First-principles data

Formula	Symmetry	System	Method	Mean in-plane tensile surface stress [N/m]
La2YRhAl3Si2	Amm2	(010) surface, ending in La over Si	r2SCAN meta-GGA	1.1
Bi3IrO7	Cmcm	(011) surface, terminated by O over 2 O	r2SCAN meta-GGA	-0.2